Simulation summary

wz-AlN:Li,Si with 2.08% Li and 4.17% Si as percentages of all cation sites, stress-free, single Al45Si2LiN48 special quasirandom structure, collective polarization reversal through the hexagonal-BN-like intermediate / r²SCAN+rVV10 / volume per cation site (at the transition state): 19.47 Å³ / c/a ratio (at the transition state): 1.299 / calculated band gap (at the transition state): 3.84 eV
diffusion of the pair of substitutional Cu and a vacancy on Ti sites along the Σ13 (510)[001] symmetric tilt grain boundary in rock-salt TiN / PBEsol (remark: not checked against measurements) / segregation energy from the same defect in bulk TiN (negative if bound): -1.29 eV
bare (0001)-oriented ruthenium surface, surface Ru atom (bonded to 9 Ru, and to Ni of the adsorbate; level with the adsorbate-free surface's top heavy atom; one of 2 alike) beside intact adsorbed NiCp2, surface coverage 0.99 nm⁻² / PBEsol ΔSCF on r²SCAN+rVV10 geometries (remark: its lab check passed, but had no case like this; partly dissociated, with a bond stretched by over 18%) / core-level Ru 3d5/2 binding energy (from the Fermi level, calibrated to one measured line): 279.72 eV / core-level Ru 3d5/2 binding-energy shift (relative to the substrate's own line): -0.28 eV
amorphous phase of In-Ga-Zn-O with 10:1:1 cation stoichiometry, In atom (neighbours O at 2.08, 2.14, 2.24 and 2.28 Å; H at 1.87 Å; nearest metal In at 3.12 Å; 1.87 Å from the defect) at an O vacancy holding one H (charge +1; as H on metal; the missing O was bonded to 3 In and 1 Zn; nearest metals In at 2.2 Å, In at 2.3 Å, Zn at 2.7 Å, In at 2.7 Å and Zn at 3.6 Å) / HSE06 on r²SCAN geometries (remark: such values missed their lab check, which had only other elements; a learned potential made the glass) / quadrupole coupling C_Q of ¹¹⁵In: 145 MHz / field-gradient asymmetry η: 0.59
amorphous phase of In-Ga-Zn-O with 2:1:3 cation stoichiometry, Ga atom (bonded to 5 O at 1.85 to 2.00 Å), pristine structure from quench run 6 / r2SCAN (remark: such values missed their lab check; a learned potential made the glass) / quadrupole coupling C_Q of ⁷¹Ga: 14.8 MHz / field-gradient asymmetry η: 0.46
hydrogenated amorphous silicon carbonitride (a-SiCN:H, 21 at.% H, Si46N32C26H28 cell), reaction Si-N + HCl → Si-Cl + H-N of one molecule with one Si-N bond, at one 1.79 Å bond picked for a low product, with the attacked Si bonded to 1 H and 3 N, and the leaving N to 3 Si at angles of 89° and 120° to the bond, at the transition state / r²SCAN+rVV10 (remark: the glass is a bond-switching model; the highest of 2 saddles) / imaginary wavenumber with the rest of the glass held still: 1174 cm-1 / distance from the attacked Si to the leaving N: 1.87 Å / distance from the attacked Si to the molecule's Cl: 3.07 Å / distance from the molecule's Cl to the transferred H: 1.61 Å / distance from the leaving N to the transferred H: 1.38 Å
wurtzite AlN (space group P63mc), Pd on Al's site, charge -2, spin 1/2, about Cs symmetry, nucleus: Al with 4 N at 1.82 to 1.92 Å, 3.09 Å from the atom with the most spin / r²SCAN on HSE06 geometries / quadrupole coupling eQVzz/h of ²⁷Al: -6.57 MHz / net spin on the atom (in its Voronoi cell): 0.003 electrons
zinc-blende CdTe (space group F-43m), interstitial Pd, with the pure elements as reservoirs / r²SCAN+rVV10 with HSE06 band edges (remark: a lower state may be missing; not checked against measurements) / formation energy with Fermi level in mid gap: 0.75 eV / most stable charge with Fermi level in mid gap: 0.00 e
Mo (space group Im-3m, #229), cleavage along a (100) plane doped with Hf at Mo sites, Hf coverage 2.52 atoms nm⁻² or 1 per 4 primitive 1×1 cells, no net cell charge, cleavage through a 1.58 Å interlayer gap / r2SCAN (remark: this method missed its lab check; r2SCAN probably overstates the clean faces' magnetism) / change in the relaxed work of separation per Hf atom (its segregation energy from the crystal to the new surface, negative if it embrittles): -0.63 eV / relative change in the relaxed work of separation (from the pure crystal's): -3.7 %
additional gallium atom in the amorphous Ru70Ta30 matrix, largest interstitial voids as initial sites, relaxed, arithmetic mean over sites / RPBE on r²SCAN geometries (remark: not checked against measurements; a learned potential made the glass; other atoms move most in some hops) / solution energy at the easiest hop's saddle (against bulk Ga): 1.05 eV
O_i near the a-HfO2/a-InGaZnO4 interface, site 5.9 Å into a-InGaZnO4 as measured from interface 2, bonding partners 1 In + 1 O + 1 Zn and 1 Ga + 1 In + 1 Zn in charge states 0 and -2, respectively / TASK (remark: one site in one model; shallow levels aren't counted; its depth differs with its charge) / stable charge with the Fermi level at the VBM of amorphous InGaZnO4: 0.00 e / stable charge with the Fermi level at the CBM of amorphous InGaZnO4: -2 e
interstitial H in amorphous Ga-Sn-Zn oxide (Ga:Sn:Zn = 1:2:4), mean over sites / r²SCAN + transition-state theory (remark: a learned potential made the glass; not checked against measurements) / log10 of the lowest-barrier hop's rate per second (charge -1, H moves among the metals, at 100 °C): 3.5 / log10 of the lowest-barrier hop's rate per second (charge -1, H moves among the metals, at 250 °C): 6.3 / log10 of the lowest-barrier hop's rate per second (charge -1, H moves among the metals, at 400 °C): 7.9